Zn3Cd5S4Se2Te2 (Cm) by Stillinger-Weber (force field) -> Voigt–Reuss–Hill shear modulus 33.03 GPa, aggregate Young's modulus Y (VRH) 84.52 GPa, highest Γ-point phonon frequency of the simulation cell 410.8 cm-1, mixing energy relative to Cd4S2SeTe and Zn4S2SeTe in the Pm structure 9.814 meV/atom, Hill-averaged Poisson ratio 0.279, aggregate compressional wave velocity VP 4.535 km s⁻¹